Computed values

r2SCAN+U run on potassium tetrafluoromanganate(III) (C2/c), element: K finished: E_hull after complete K extraction = 54 meV per atom